Task: estimate the LDA result for HgMg$_{2}$S$_{2}$Se (#156).
Answer: hole mass (harmonic mean over directions) 0.262 m_e, shear modulus (Hill average) 16.59 GPa, Young's modulus (Hill average) 45.29 GPa, elastic constant C11 87.31 GPa and elastic constant C12 46.88 GPa